Computed values

| Crystal | Symmetry | Method | Remark | Energy of formation [eV per atom] |
|---|---|---|---|---|
| Ba2GaNbO6 | Fm-3m | WC | doubtful: it includes the strain energy of another functional's geometry | -2.77 |